the gas-phase protolysis Al(CH3)(NH2)Cl + NH3 → Al(NH2)2Cl + CH4 | transition-state theory with Eckart tunneling on ωB97M-V//ωB97X-D3(BJ) (remark: this method missed its lab check on rates) | log10 of the reaction efficiency k/k_coll at 100 °C in the high-pressure limit -9.0 | log10 of the reaction efficiency k/k_coll at 200 °C in the high-pressure limit -8.1 | log10 of the reaction efficiency k/k_coll at 300 °C in the high-pressure limit -7.4 | log10 of the reaction efficiency k/k_coll at 400 °C in the high-pressure limit -6.9
Ge dangling bond backed by two Si and one Ge near the interface of SiO2 on relaxed Si0.75Ge0.25(001), 0.9 Å into the Si0.75Ge0.25 from interface 1, total charge 0, reaction: Ge• + HF → Ge-F + H | LC-ωPBE (remark: one path at one site in one model; not checked against measurements) | energy of the separated products relative to the separated reactants 0.92 eV
rutile titanium dioxide in P42/mnm, #136, Pt_Ti, charge +2, spin 1, about C1 symmetry, nucleus: O with 1 Pt at 1.96 Å and 2 Ti at 1.97 to 1.99 Å, 2.52 Å from the atom with the most spin, mean of 2 alike | r2SCAN on HSE06 geometries | CQ(¹⁷O) -5.46 MHz | net spin within the atom's Voronoi cell 0.099 electrons
GaAs (gallium arsenide), nearest-neighbor V_Ga–C_As pair, total spin moment of 1 μB in the -1 charge state and 2 μB in the -2 charge state, with a metastable structure in the -1 charge state | HISS (remark: may be a broken-symmetry spin state; the pair isn't bound at some charges; this method missed its lab check) | transition level ε(−1/−2) measured from the VBM 0.56 eV | transition level ε(−1/−2) measured down from the CBM 1.16 eV
reduction half-reaction [GeF2(OH)2(H2O)2] + 2 H⁺ + 2 e⁻ ⇌ [GeF2(H2O)] + 3 H2O in aqueous solution | r2SCAN-D4/SMD//B3LYP-D4 with no outer waters (remark: the same calculation in ωB97M-V/SMD missed its lab check; the method's mean absolute error on like measurements is 0.26 V) | standard-state reduction potential referenced to SHE -0.11 V
Si–O scission (cluster: Si(OSiH3)(CH3)2-OSiH3, model for: low-k OSG, etchant: aq. H2PO4⁻), extra explicit waters: 3, etchant: 1 M, mechanism: associative | ωB97M-V/SMD//B3LYP-D4 (remark: this method missed its lab check) | reactant-complex free energy at 25 °C, referenced to the free reactants 25.9 kJ mol⁻¹ | relative Gibbs energy of the intermediate adduct (25 °C, separated reactants taken as zero) 76.8 kJ mol⁻¹ | Gibbs free energy of TS2 (Si–O bond cleavage with H transfer) relative to the separated reactants at 25 °C 86.7 kJ mol⁻¹ | Gibbs energy ΔG of the post-reactive complex relative to the reactants at infinite separation (25 °C) 18.4 kJ mol⁻¹
WCl5 adsorbed on bare hexagonal La2O3(0001), not dissociated, surface concentration 0.83E14 cm-2 | rev-vdW-DF2//r2SCAN+rVV10 (remark: not checked against measurements) | energy of adsorption, negative when adsorption is favorable -3.20 eV
thermal ALD of Ni2Si on Ni-terminated δ-Ni2Si(100) (axes b < a < c) from Ni(CH2CHCH2)2, then SiH3Cl, doses: 10 Pa for 2 s then 100 Pa for 10 s, with 5 s purges | a mean-field microkinetic model on r2SCAN+rVV10//rev-vdW-DF2 (worse than guessing on published processes) (remark: this model missed its lab check; growth from the precursor alone may be false; the precursor already loosens a ligand as it lands; the model has no sink for the precursor's carbon, so any that stays limits growth; saturation is unsure, as dense layers rebuild the surface; unlimited, CVD-like growth from an endless supply of gas, off the film's composition, with solid C favoured; the amount may depend on the film's assumed reach) | net Ni atom uptake per ALD cycle at 300 °C 390 atoms/nm² | net Si atom uptake per ALD cycle at 300 °C 780 atoms/nm²
a free-standing (001) film of 3 cation layers cut from α-PbO2-type (Pbcn) SnO2, indexed on a 4.7 × 5.7 × 5.2 Å cell, bare | r2SCAN+rVV10 (remark: the same calculation in HSE06 missed its lab check; the k-mesh can miss a band edge) | ionization energy from the bulk VBM averaged over both surfaces 8.42 eV
oxidative addition Ru(C6H6)(g) + CH4(g) → RuH(C6H6)(CH3)(g) | ωB97X-D3(BJ) | Hirshfeld charge at the Ru center of the product 0.33 e
interstitial oxygen close to the interface of o-Hf0.5Zr0.5O2(100) with amorphous SiO2, 1.6 Å into the orthorhombic Hf0.5Zr0.5O2 from interface 2, bonded to 2 Hf + 1 O + 1 Zr at charge +2, bonded to 1 Hf + 2 Zr at charge -2, Fermi level at the VBM of orthorhombic Hf0.5Zr0.5O2, against O2 molecules | r2SCAN meta-GGA (remark: one site in one model; not checked against measurements) | E_form(q = +1) 0.45 eV | E_form(q = 0) 0.81 eV
isolated Pb adatom on Pd(100) | transition-state theory on RPBE with PBEsol's prefactor (remark: the same calculation in r2SCAN+rVV10 missed its lab check on barriers; the slab's magnetism may be an artefact) | hop frequency per pathway in the easiest direction at 25 °C 320 s⁻¹ | hop frequency per pathway in the easiest direction at 100 °C 29000 s⁻¹ | hop frequency per pathway in the easiest direction at 250 °C 5.1e+06 s⁻¹ | hop frequency per pathway in the easiest direction at 400 °C 8.8e+07 s⁻¹
amorphous In-Zn oxide (In:Zn = 1:2), In atom (bonded to 6 O; 2.98 Å from the defect) at interstitial H (charge -1; as H on metal; nearest metals Zn at 1.8 Å, In at 2.0 Å, Zn at 2.8 Å, Zn at 3.0 Å and In at 3.0 Å) | LAK on r2SCAN geometries (remark: such values missed their lab check, which had only other elements; a learned potential made the glass; usually not the lowest form at this charge) | indium-115 quadrupolar coupling C_Q -102 MHz
GaP (gallium phosphide), Pt_Ga, charge -2, spin 1/2, about Cs symmetry, nucleus: P with 1 Pt at 2.32 Å and 3 Ga at 2.33 to 2.34 Å, 2.32 Å from the atom with the most spin | PBEsol on HSE06 geometries (remark: the isotropic part lacks core polarization; in a test radical the isotropic part was over 25% off the all-electron value) | isotropic component of the phosphorus-31 hyperfine tensor 357 MHz | ³¹P dipolar HFC A_dip (A∥ = A_iso + 2A_dip) 53.4 MHz
ferroelectric orthorhombic hafnium oxide, nearest-neighbor Y_Hf–C_O pair, energetically preferred configuration in each charge state | HSE06 hybrid DFT (remark: the supercell may bias an open shell's anisotropy; not checked against measurements) | biaxial strain coefficient of the formation energy, (001) plane, tensile strain positive, charge state q = 0 -386 meV/% | ∂E_form/∂ε for [100] uniaxial loading with free lateral relaxation, tensile strain positive, charge 0 -134 meV/%
adsorbate-free Ti(0001), C atom (in C3H7O; bonded to 3 H and C; one of 2 alike) of reacted iPrOH (split into C3H7O (on Ti) and H (on Ti)), areal coverage of 0.84 per square nanometer | r2SCAN ΔSCF on r2SCAN+rVV10 geometries (remark: its lab check passed, but had no case like this; other products may be lower) | C 1s binding energy (referenced to the Fermi level, calibrated to one measured line) 285.01 eV